Computed values

Q: What does r2SCAN on PBEsol geometries give for Ru₃₆Si₂₄N₄₀ in the amorphous state (melt-quench model) (remark: some light atoms bonded to each other; its elements have begun to separate, so it may depend on the cell's size; not fully relaxed; a learned potential made the glass)?
A: The DOS at the Fermi level is 0.40 states/(eV atom).

Q: What does HSE give for Ir on Pb's site in galena (PbS) (Fm-3m) (remark: this method missed its lab check)?
A: The highest stable charge q is 1 e and the lowest stable defect charge state is 0.00 e.

Task: estimate the binary-encounter-Bethe (BEB) theory on G0W0 levels//ωB97X-D3(BJ) result for gaseous SbCl2(SH) (name: dichloro(sulfanyl)antimony) (remark: not checked against measurements).
Answer: electron-impact TICS at 100 eV 14.5 Å², electron-impact TICS at 200 eV 10.8 Å², electron-impact TICS at 500 eV 6.03 Å² and electron-impact TICS at 1000 eV 3.58 Å²

Q: What does GGA-PBEsol give for a cluster of 6 Nb atoms on the bare RuAl(110) surface (lowest total energy among the structures sampled, no cluster-surface reaction) (remark: the same calculation in r2SCAN+rVV10 missed its lab check; the program warned about an electronic state)?
A: The energy released per atom on forming the adsorbed cluster from free gas-phase atoms (positive if exothermic) is 7.25 eV.

Q: What does RPBE on r2SCAN geometries give for a Mn substitutional on Si (MnSi) in Si₂Zr (Cmcm, No. 63) (most stable of the symmetry-inequivalent sites, chemical-potential limits from the pure elements or the onset of spontaneous vacancies, other compounds neglected) (remark: not checked against measurements)?
A: The Mn impurity formation energy in the Zr-rich limit, referenced to bulk Mn is 0.00 eV and the Mn impurity formation energy in the Si-rich limit, referenced to bulk Mn is 0.83 eV.

Task: estimate the r2SCAN with HSE06 band edges + a polaron self-interaction correction result for a Mg substitutional on Al (MgAl) in rhombohedral AlLaO₃ (R3̄c, No. 167) (remark: such peaks were too low in GaN; this method missed its lab check on levels).
Answer: luminescence peak if a centre of charge 0 captures an electron radiatively 3.81 eV

Q: What does r2SCAN+rVV10//rev-vdW-DF2 give for the surface reaction CH₃C(CH₂)NH₂_ads → CH₃C(CH)NH₂_ads + H_ads on CoSi₂(110), Co/Si termination (remark: the same calculation in rev-vdW-DF2 missed its lab check)?
A: The reaction barrier measured from the adsorbed reactant is 1.02 eV and the transition-state energy relative to the gas-phase reactant is -0.88 eV.

Q: What does ωB97M-V//ωB97X-D3(BJ) give for the gas-phase oxidative addition IrH(CO)3 + SiH2Cl2 → IrH(SiH2Cl)Cl(CO)3?
A: The Eckart tunnelling factor κ at 100 °C for the highest TS is 1, the Eckart tunnelling factor κ at 200 °C for the highest TS is 1, the Eckart tunnelling factor κ at 300 °C for the highest TS is 1 and the Eckart tunnelling factor κ at 400 °C for the highest TS is 1.